Simulation summary

With r²SCAN, we obtain for Sc3InS6 in R3 a ρ of 3.42 g/cm3, an E_hull (compound itself excluded from the hull) of 45 meV atom⁻¹ and a crystal binding energy relative to isolated atoms of 5.02 eV per atom.

With r²SCAN, we obtain for Zr3NbC4 in Pm-3m a ρ of 6.85 g/cm3, an E_hull (compound itself excluded from the hull) of 17 meV atom⁻¹, a crystal binding energy relative to isolated atoms of 7.66 eV per atom and an electronic density of states at the Fermi level N(E_F) of 0.22 per eV per atom.

Calculations on Cu2HgGeSe2S2 in C2 with r²SCAN yield a ρ of 6.01 g/cm3, an E_hull (compound itself excluded from the hull) of 19 meV atom⁻¹ and a crystal binding energy relative to isolated atoms of 3.22 eV per atom.

Calculations on SrCu in P63/mmc with optB86b-vdW yield a ρ of 4.14 g/cm3, an E_hull (compound itself excluded from the hull) of -24 meV atom⁻¹ and an electronic density of states at the Fermi level N(E_F) of 0.54 per eV per atom.

With rev-vdW-DF2, we obtain for Nb3C2 in R-3m a ρ of 7.80 g/cm3, an E_hull (compound itself excluded from the hull) of 16 meV atom⁻¹ and an electronic density of states at the Fermi level N(E_F) of 0.38 per eV per atom.

With r2SCAN+rVV10, we obtain for NdMo6Se4S4 in R3 (spin polarisation off) a ρ of 6.59 g/cm3 and an electronic density of states at the Fermi level N(E_F) of 0.451 per eV per atom.

With r²SCAN, we obtain for Ti2MnBe in Fm-3m a ρ of 5.13 g/cm3, an E_hull (compound itself excluded from the hull) of 22 meV atom⁻¹, a crystal binding energy relative to isolated atoms of 4.23 eV per atom and an electronic density of states at the Fermi level N(E_F) of 0.49 per eV per atom.

With HSE, we obtain for Ti3WN4 in Pm-3m a ρ of 8.42 g/cm3 and an E_hull (compound itself excluded from the hull) of 153 meV atom⁻¹.